Computed values

a mean-field microkinetic model on optB88-vdW//rev-vdW-DF2 (worse than guessing on published processes) predicts that thermal-mode ALD Ru on Ru(10-15) (precursor: Ru(CH2C(CH3)C(CH3)CH2)(CO)3, co-reactant: H2) (doses: 10 Pa for 2 s then 100 Pa for 10 s, with 5 s purges, dmbd: 2,3-dimethylbutadiene) (remark: this model missed its lab check; every site acts as a step edge in the model; the model has no sink for the precursor's carbon, so any that stays limits growth; no growth of Ru, with solid C favoured; that may be false, as this functional puts deposition too far uphill) has a net Ru gain per ALD cycle at a substrate temperature of 200 °C of 0.080 atoms/nm².

a mean-field microkinetic model on optB88-vdW//rev-vdW-DF2 (worse than guessing on published processes) gives thermal ALD of RuSi using Ru(CO)5 followed by SiHCl3 and then H2 on Ru/Si-terminated CsCl-type RuSi(110) (doses: 10 Pa for 2 s then 100 Pa for 10 s then 100 Pa for 10 s, with 5 s purges) (remark: this model missed its lab check; growth from the precursor alone may be false; the model has no sink for the precursor's carbon, so any that stays limits growth; unlimited, CVD-like growth from an endless supply of gas, off the film's composition) a net Ru gain per ALD cycle at a substrate temperature of 300 °C of 31000 atoms/nm² and a net Si gain per ALD cycle at a substrate temperature of 300 °C of 4.0 atoms/nm².